formula	space group	case	functional	remark	result	experiment
tetragonal Ca2Au2Pb	P4/mbm	-	r2SCAN	doubtful	density of states within about 0.2 eV of the Fermi level 0.364 states/eV per atom	-
CaZrS3	Pnma	(010) surface, 5.5 Å film	LDA	-	electron affinity 4.62 eV	-
rhombohedral TiPtGe	R3m	neutral Pt antisite on the Ge site, 24-atom supercell at -0.5% (111) epitaxial strain	PBEsol	-	mean outward shift of the defect site's first shell of neighbours 0.101 Å; largest shift of a host atom 0.131 Å	-
monoclinic LaYTa2O8	C2	-	PBE	-	hole mass (harmonic mean over directions) 2.029 m_e	-
HfZr2N3	P-3m1	F substituting for N (next to 6 Zr), 16.7% F	PBEsol	-	density of states within about 0.4 eV of the Fermi level 0.392 states/eV per atom	-
h-MgO(10-10) surface	-	film 15.2 angstroms in thickness	MACE-MPA-0 (machine-learned potential)	-	surface energy 1.02 J/m²	MgO (Fm-3m): surface energy = 1.2 J/m² (experimental)
CdHg4ZnSe6	Cm	(010) surface, 6.4 Å film	PBEsol	-	surface energy 0.24 J/m²	-
orthorhombic TiSnSe4(110) surface	Imma	film 10.4 angstroms in thickness	PBEsol	-	electron affinity 5.27 eV	-
hexagonal BN	P-6m2	2D slab, 2 layers thick	rev-vdW-DF2	doubtful	electron affinity 1.66 eV	BN (cubic, F-43m): electron affinity = -0.3 eV
HfZrH4	C2/m	neutral Zr vacancy, 24-atom cell	RPBE	-	density of states within about 0.4 eV of the Fermi level 0.225 states/eV per atom	-
Mg4SnSiO8	F-43m	neutral O interstitial, 28-atom cell, from the pure elements	r2SCAN	doubtful: it includes the strain energy of another functional's geometry	formation energy 1.29 eV	-
monoclinic InTaS2Se2	Pm	2D slab, 1L nanosheet	HSE06	doubtful	electron affinity 5.23 eV	-
MgCdI4	C2/m	sheet, 2 layers	PBE+D3(BJ)	-	electron affinity 3.94 eV	-
ZrTiSi2	-	(100) slab, about 8 Å thick, orientation given in the ordered crystal's axes, with niobium in place of the outermost titanium	PBE	-	mean distance to the nearest neighbour 2.515 Å; height between the outermost atoms 5.823 Å; distance from a replaced site to the nearest atom of the rest of the film 2.500 Å	-
cubic ZrGe(001) surface	Fm-3m	film 5.4 angstroms in thickness	PBEsol	-	mean distance to the nearest neighbour 2.736 Å; distance between the film's outermost nuclei 3.151 Å; shortest distance between two atoms 2.736 Å	-
orthorhombic HfTiV2O8	Immm	-	PBEsol	-	calculated band gap 0.00 eV	-